Simulation summary

PbSe6Sn5 (#12) by r2SCAN -> min. Pb–1NN distance 3.058 Å, distance from Pb to its farthest first-shell neighbor 3.067 Å
lead metaniobate (#12) by HSE06 -> min. Pb–1NN distance 2.539 Å, distance from Pb to its farthest first-shell neighbor 2.549 Å
Br4Cs2Pb (#12) by r2SCAN -> min. Pb–1NN distance 3.025 Å, distance from Pb to its farthest first-shell neighbor 3.070 Å
ordered PbSnSeS0.5Te0.5 (#8) by HSE06 -> min. Pb–1NN distance 2.926 Å, distance from Pb to its farthest first-shell neighbor 3.334 Å
Pb3S4Sn (#12) by r2SCAN -> min. Pb–1NN distance 2.961 Å, distance from Pb to its farthest first-shell neighbor 3.009 Å